Simulation summary

At the PBEsol+DMFT level, AgCoCuNi (Pmm2) (+0.5% [001] uniaxial strain) shows a max. long-lived d moment (PM state) of 1.377 Bohr magnetons, a maximum short-time (τ = 0) d-shell moment of 1.758 Bohr magnetons and an effective mass enhancement of 4.186.

At the PBEsol+DMFT level, Al4Ir2Mn (R-3m) shows a max. long-lived d moment (PM state) of 3.012 Bohr magnetons and a maximum short-time (τ = 0) d-shell moment of 3.248 Bohr magnetons.

According to PBEsol+DMFT, Y3CoScS7 (P63) (on the lattice of Y3CoAlS7) (remark: doubtful: the run may have ended in a false, metastable or unconverged electronic or spin state) has a max. long-lived d moment (PM state) of 0.825 Bohr magnetons, a maximum short-time (τ = 0) d-shell moment of 1.484 Bohr magnetons and an effective mass enhancement of 2.075.

According to PBEsol+DMFT, GaMnMo4Se8 (F-43m) has a max. long-lived d moment (PM state) of 3.295 Bohr magnetons and a maximum short-time (τ = 0) d-shell moment of 3.456 Bohr magnetons.

At the PBEsol+DMFT level, CoGeRhTi (R3m) shows a max. long-lived d moment (PM state) of 0.978 Bohr magnetons and a maximum short-time (τ = 0) d-shell moment of 1.560 Bohr magnetons.

At the PBEsol+DMFT level, Cr2HfN5Ti2 (R3m) (under biaxial strain of -3.6% in the (10-10) plane, other dimensions fixed) shows a max. long-lived d moment (PM state) of 1.927 Bohr magnetons and a maximum short-time (τ = 0) d-shell moment of 2.453 Bohr magnetons.

At the PBEsol+DMFT level, MnSiAl2 (I4/mmm) shows a max. long-lived d moment (PM state) of 1.611 Bohr magnetons, a maximum short-time (τ = 0) d-shell moment of 2.368 Bohr magnetons and an effective mass enhancement of 3.181.

At the PBEsol+DMFT level, AlNiSn (F-43m) shows a max. long-lived d moment (PM state) of 0.023 Bohr magnetons, a maximum short-time (τ = 0) d-shell moment of 0.939 Bohr magnetons and an effective mass enhancement of 1.062.

At the PBEsol+DMFT level, Fe7Ni2 (P-3m1) shows a max. long-lived d moment (PM state) of 1.990 Bohr magnetons and a maximum short-time (τ = 0) d-shell moment of 2.455 Bohr magnetons.

According to PBEsol+DMFT, LaNiO4 (P-1) has a max. long-lived d moment (PM state) of 1.053 Bohr magnetons and a maximum short-time (τ = 0) d-shell moment of 1.362 Bohr magnetons.

According to PBEsol+DMFT, HgMnZn3Zr (R3m) has a max. long-lived d moment (PM state) of 2.255 Bohr magnetons and a maximum short-time (τ = 0) d-shell moment of 2.887 Bohr magnetons.

According to PBEsol+DMFT, SbNiF6 (R-3) (at 1.5 GPa) has a max. long-lived d moment (PM state) of 1.899 Bohr magnetons and a maximum short-time (τ = 0) d-shell moment of 1.931 Bohr magnetons.

At the PBEsol+DMFT level, B4CoFe7 (Amm2) (6 GPa) shows a max. long-lived d moment (PM state) of 1.078 Bohr magnetons, a maximum short-time (τ = 0) d-shell moment of 1.989 Bohr magnetons and an effective mass enhancement of 2.038.

According to PBEsol+DMFT, La5CoSn (P4/mmm) has a max. long-lived d moment (PM state) of 0.262 Bohr magnetons, a maximum short-time (τ = 0) d-shell moment of 1.510 Bohr magnetons and an effective mass enhancement of 1.077.

At the PBEsol+DMFT level, FeRu6W (P4/mmm) (remark: not the ground state) shows a max. long-lived d moment (PM state) of 1.168 Bohr magnetons, a maximum short-time (τ = 0) d-shell moment of 2.158 Bohr magnetons and an effective mass enhancement of 1.617.

According to PBEsol+DMFT, BiF9Fe2 (P321) (with the lattice vectors of BiCo2F9) has a max. long-lived d moment (PM state) of 4.803 Bohr magnetons and a maximum short-time (τ = 0) d-shell moment of 4.821 Bohr magnetons.